rutile-type iridium oxide (under biaxial strain of -3.6% in the (110) plane) was studied in PET-OMAD-S (machine-learned potential), where its energy relative to the unstrained cell equals 67.61 meV/atom and its mean in-plane stress, positive in tension equals -31.02 GPa.

trigonal AgSnGaF$_{6}$ (P3) (under biaxial strain of -1.5% in the (0001) plane) was studied in SevenNet-l3i5 (machine-learned potential), where its energy relative to the unstrained cell equals 1.637 meV/atom and its mean in-plane stress, positive in tension equals -1.175 GPa.

rhombohedral SiGe (R-3m) (under biaxial strain of -1.5% in the (0001) plane) was studied in MACE-MPA-0 (machine-learned potential), where its energy relative to the unstrained cell equals 5.716 meV/atom and its mean in-plane stress, positive in tension equals -2.890 GPa.

Within rVV10, W4SeTe7 (Cm) (+1.6% uniaxial strain along [001]) is found to have an energy relative to the unstrained cell of 2.370 meV/atom and a uniaxial stress, positive in tension of 1.801 GPa.

Within MS2, zinc-blende ZnTe (under biaxial strain of +1.5% in the (111) plane) is found to have an energy relative to the unstrained cell of 3.854 meV/atom and a mean in-plane stress, positive in tension of 1.521 GPa.

Within r2SCAN, monoclinic ZnCdSn$_{2}$P$_{2}$As$_{2}$ (C2) (under uniaxial strain of +3% in the [001] direction) is found to have an energy relative to the unstrained cell of 4.144 meV/atom and a uniaxial stress, positive in tension of 1.805 GPa.

Within LDA, trigonal MgHgZnSe$_{3}$ (P3m1) (under biaxial strain of -3% in the (11-20) plane) is found to have an energy relative to the unstrained cell of 12.01 meV/atom and a mean in-plane stress, positive in tension of -2.487 GPa.

Within rVV10, trigonal HfTi$_{2}$Te$_{6}$ (P-31m) (under biaxial strain of -3% in the (0001) plane, other dimensions fixed) (remark: doubtful: two programs disagree under rVV10) is found to have an energy relative to the unstrained cell of 16.60 meV/atom.

monoclinic Cd$_{3}$ZnSe$_{3}$Te (Cm) (under uniaxial strain of +0.75% in the [100] direction) was studied in r2SCAN, where its energy relative to the unstrained cell equals 0.248 meV/atom and its uniaxial stress, positive in tension equals 0.367 GPa.

tetragonal Mg$_{3}$BN$_{3}$ (magnesium boron nitride) (P4/mmm) (under uniaxial strain of +1.2% in the [001] direction) was studied in MS0, where its energy relative to the unstrained cell equals 1.137 meV/atom and its uniaxial stress, positive in tension equals 3.181 GPa.

Within r2SCAN, orthorhombic Mg$_{2}$GeO$_{4}$ (magnesium orthogermanate) (Imma) (under uniaxial strain of +2% in the [001] direction, other dimensions fixed) is found to have an energy relative to the unstrained cell of 2.992 meV/atom and a uniaxial stress, positive in tension of 4.556 GPa.

Within rev-vdW-DF2, cubic antiperovskite Ca$_{3}$SnO (under uniaxial strain of -3% in the [111] direction) is found to have an energy relative to the unstrained cell of 7.915 meV/atom and a uniaxial stress, positive in tension of -3.826 GPa.

hexagonal MgCN$_{2}$ (magnesium cyanamide) (P6$_{3}$/mmc) (under uniaxial strain of -1.2% in the [1-100] direction) was studied in r2SCAN, where its energy relative to the unstrained cell equals 0.845 meV/atom and its uniaxial stress, positive in tension equals -1.736 GPa.

hexagonal BaMgPH (P6$_{3}$mc) (under biaxial strain of -3% in the (0001) plane) was studied in PBEsol, where its energy relative to the unstrained cell equals 13.92 meV/atom and its mean in-plane stress, positive in tension equals -3.381 GPa.

monoclinic YScAl$_{2}$N$_{4}$ (C2/m) (under biaxial strain of +1.2% in the (010) plane) was studied in MACE-MPA-0+D3(BJ) (machine-learned potential), where its energy relative to the unstrained cell equals 4.166 meV/atom and its mean in-plane stress, positive in tension equals 5.150 GPa.

tetragonal Be$_{2}$SSe (P-4m2) (under uniaxial strain of +1.6% in the [110] direction) was studied in r2SCAN, where its energy relative to the unstrained cell equals 1.421 meV/atom and its uniaxial stress, positive in tension equals 1.880 GPa.

Within PET-OMat-S (machine-learned potential), NiAs-type AuSn (under uniaxial strain of +1% in the [11-20] direction) is found to have an energy relative to the unstrained cell of 0.339 meV/atom and a uniaxial stress, positive in tension of 0.441 GPa.

trigonal InAl$_{5}$As$_{3}$P$_{3}$ (P3m1) (under biaxial strain of -3% in the (0001) plane) was studied in r2SCAN, where its energy relative to the unstrained cell equals 23.30 meV/atom and its mean in-plane stress, positive in tension equals -5.752 GPa.

Within SG4, tetragonal InAl$_{2}$P$_{2}$As (I-4m2) (under biaxial strain of -4.5% in the (110) plane, other dimensions fixed) is found to have an energy relative to the unstrained cell of 53.49 meV/atom and a mean in-plane stress, positive in tension of -9.208 GPa.

NaAgF6 (R-3) (+2% uniaxial strain along [1-100], other dimensions held) was studied in SevenNet-l3i5 (machine-learned potential), where its energy relative to the unstrained cell equals 0.282 meV/atom and its uniaxial stress, positive in tension equals 0.300 GPa.

Within LDA, orthorhombic Ca$_{4}$MgTe$_{5}$ (Immm) (under biaxial strain of -1% in the (001) plane) is found to have an energy relative to the unstrained cell of 1.752 meV/atom and a mean in-plane stress, positive in tension of -0.962 GPa.

hexagonal NaCaLuH$_{6}$ (P-6) (under biaxial strain of -1.5% in the (0001) plane, other dimensions fixed) was studied in PBEsol, where its energy relative to the unstrained cell equals 1.872 meV/atom and its mean in-plane stress, positive in tension equals -1.958 GPa.

orthorhombic ZnGeO$_{3}$ (zinc metagermanate) (Amm2) (under uniaxial strain of +0.8% in the [010] direction) was studied in PBEsol, where its energy relative to the unstrained cell equals 0.559 meV/atom and its uniaxial stress, positive in tension equals 1.577 GPa.

Within PBEsol, tetragonal GaAl$_{2}$As$_{2}$Sb (I-4m2) (under uniaxial strain of +2.25% in the [100] direction) is found to have an energy relative to the unstrained cell of 3.524 meV/atom and a uniaxial stress, positive in tension of 2.022 GPa.

Within PET-MAD-S 1.6 (machine-learned potential), Sr2Ag2AsPO8 (Amm2) (-2% uniaxial strain along [010]) is found to have an energy relative to the unstrained cell of 1.731 meV/atom and a uniaxial stress, positive in tension of -1.832 GPa.

Within PBEsol, tetragonal Al$_{4}$P$_{3}$As (P-4m2) (under uniaxial strain of +0.8% in the [100] direction) is found to have an energy relative to the unstrained cell of 0.475 meV/atom and a uniaxial stress, positive in tension of 0.926 GPa.

Within r2SCAN, hexagonal Mg$_{3}$N$_{2}$ (magnesium nitride) (P6$_{3}$/mmc) (under biaxial strain of +2% in the (0001) plane) is found to have an energy relative to the unstrained cell of 8.596 meV/atom and a mean in-plane stress, positive in tension of 5.452 GPa.

hexagonal Zr$_{2}$S (P6$_{3}$/mmc) (under uniaxial strain of +1.5% in the [0001] direction) was studied in PET-OMAD-S (machine-learned potential), where its energy relative to the unstrained cell equals 2.059 meV/atom and its uniaxial stress, positive in tension equals 2.275 GPa.

Within r2SCAN+D3(BJ), AgAlTe2 (I-42d) (+0.8% biaxial strain in the (110) plane) is found to have an energy relative to the unstrained cell of 0.937 meV/atom and a mean in-plane stress, positive in tension of 0.623 GPa.

orthorhombic BeZn$_{4}$SeTe$_{4}$ (Imm2) (under biaxial strain of -1.5% in the (001) plane) was studied in PBEsol, where its energy relative to the unstrained cell equals 2.779 meV/atom and its mean in-plane stress, positive in tension equals -1.186 GPa.

Within SevenNet-0 (machine-learned potential), WFe3Si2 (P4/mmm) (+0.75% uniaxial strain along [100]) is found to have an energy relative to the unstrained cell of 0.205 meV/atom and a uniaxial stress, positive in tension of 0.820 GPa.

Ti3MoSi2 (Fmm2) (-1% uniaxial strain along [010]) was studied in MACE-MPA-0 (machine-learned potential), where its energy relative to the unstrained cell equals 1.006 meV/atom and its uniaxial stress, positive in tension equals -2.187 GPa.